- cobalt copper germanide CoCuGe₂ (Pmn2₁), (1 0 0) surface plane, 8.7 Å film: r2SCAN DOS near E_F (about ±0.2 eV) 0.566 states/eV per atom
- tin arsenide Sn₄As₃ (R3̄m), (101̄1) surface plane, 10.6 Å film: PBE+D3(BJ) DOS near E_F (about ±0.2 eV) 0.368 states/eV per atom
- intermetallic TaW, film, in (100) orientation,, about 10 Å thick, with Nb for the outermost Ta: RPBE DOS near E_F (about ±0.2 eV) 1.295 states/eV per atom
- niobium phosphide (P6̄m2), (112̄0) surface plane, 6.7 Å film: LDA DOS near E_F (about ±0.2 eV) 0.684 states/eV per atom
- titanium aluminum nitride Ti₂AlN (P6₃/mmc), (112̄0) surface plane, 6.0 Å film: PBE DOS near E_F (about ±0.2 eV) 0.709 states/eV per atom
- Nb2SiC (P4/mmm), (110) surface, 7.3 Å film: optB88-vdW DOS near E_F (about ±0.2 eV) 0.630 states/eV per atom
- ordered W₀.₅Mo₀.₅Si₂ (Cmme), (1 1 0) surface plane, 5.9 Å film: PBEsol DOS near E_F (about ±0.2 eV) 0.445 states/eV per atom
- PtPdGeSi (P21/m): PBEsol DOS near E_F (about ±0.2 eV) 0.260 states/eV per atom
- intermetallic NbMo₂ (P3̄m1), (0001) surface plane, 8.4 Å film: PBE DOS near E_F (about ±0.2 eV) 0.988 states/eV per atom
- 1T-Nb2CS2 (P-3m1), sheet, 3 layers: PBE+D3(BJ) DOS near E_F (about ±0.2 eV) 0.284 states/eV per atom
- W₃GeSi₅ (Fmm2): PBEsol DOS near E_F (about ±0.2 eV) 0.107 states/eV per atom
- tin (P6₃/mmc), (0001) surface plane, 15.3 Å film, hydrogen-capped: PBE+D3(BJ) (remark: doubtful) DOS near E_F (about ±0.2 eV) 0.024 states/eV per atom
- Li2BaGa2 (I4/mmm): PBEsol DOS near E_F (about ±0.2 eV) 0.396 states/eV per atom
- AuAg2 (P-3m1), (0001) surface, 14.5 Å film: PBE DOS near E_F (about ±0.2 eV) 0.295 states/eV per atom
- hafnium tantalum silicide HfTa₂Si₆ (C222), (0 0 1) surface plane, 19.9 Å film: WC DOS near E_F (about ±0.2 eV) 0.386 states/eV per atom
- L10 IrV (P4/mmm), (110) surface, 5.8 Å film: vdW-DF-cx DOS near E_F (about ±0.2 eV) 1.227 states/eV per atom
- ordered W₀.₅Mo₀.₅ (Cmmm), (0 1 0) surface plane, 8.9 Å film: AM05 DOS near E_F (about ±0.2 eV) 0.838 states/eV per atom
- manganese niobium phosphide MnNbP₂ (P3̄m1), (101̄0) surface plane, 5.7 Å film: PBE DOS near E_F (about ±0.2 eV) 0.633 states/eV per atom, spin polarisation in the vicinity of the Fermi level -22.35 %, largest single-site spin moment (m_max) 2.920 Bohr magnetons
- intermetallic Fe₂RhCo (P4/mmm), (1 1 0) surface plane, 6.1 Å film: PBEsol DOS near E_F (about ±0.2 eV) 0.736 states/eV per atom, spin polarisation in the vicinity of the Fermi level -51.90 %, largest single-site spin moment (m_max) 2.993 Bohr magnetons
- lithium titanium oxide LiTiO₂ (I4₁/amd): r²SCAN+rVV10 DOS near E_F (about ±0.2 eV) 0.291 states/eV per atom
- NiPb3P4 (I-42m), (100) surface, 5.9 Å film: PBE DOS near E_F (about ±0.2 eV) 0.680 states/eV per atom
- strontium zirconium telluride SrZrTe₆ (Amm2): LDA DOS near E_F (about ±0.2 eV) 0.392 states/eV per atom
- cobalt aluminide (R3̄m), (101̄0) surface plane, 3.9 Å film: PBE DOS near E_F (about ±0.2 eV) 1.055 states/eV per atom, spin polarisation in the vicinity of the Fermi level -47.99 %, largest single-site spin moment (m_max) 1.482 Bohr magnetons
- intermetallic PtZnSn₂ (P3̄m1), (101̄0) surface plane, 7.6 Å film: PBEsol DOS near E_F (about ±0.2 eV) 0.610 states/eV per atom
- intermetallic PdAgCuIn (P3m1), (112̄0) surface plane, 7.6 Å film: PW91 (remark: doubtful) DOS near E_F (about ±0.2 eV) 0.406 states/eV per atom
- intermetallic Au₂AgSn (P6̄m2), (112̄0) surface plane, 4.2 Å film: PBEsol+D3(BJ) DOS near E_F (about ±0.2 eV) 0.491 states/eV per atom
- CoTe2 (Pa-3), (110) surface, 8.9 Å film: LDA DOS near E_F (about ±0.2 eV) 0.729 states/eV per atom
- Cs, (110) film, about 8 Å thick, with Rb for the outermost Cs: r²SCAN+D3(BJ) DOS near E_F (about ±0.2 eV) 1.057 states/eV per atom
- WGeSi (I4mm), (100) surface, 9.9 Å film: LDA DOS near E_F (about ±0.2 eV) 0.586 states/eV per atom
- lead germanide PbGe (F4̄3m), (1 1 0) surface plane, 9.1 Å film: LDA (remark: doubtful) DOS near E_F (about ±0.2 eV) 0.203 states/eV per atom
- intermetallic Fe₂Ni₃ (Immm), (0 0 1) surface plane, 6.3 Å film: LDA DOS near E_F (about ±0.2 eV) 1.197 states/eV per atom, spin polarisation in the vicinity of the Fermi level -73.48 %, largest single-site spin moment (m_max) 2.688 Bohr magnetons
- CdSnGe₂Te₂ (R3m), freestanding sheet, 1 layer: LDA DOS near E_F (about ±0.2 eV) 0.461 states/eV per atom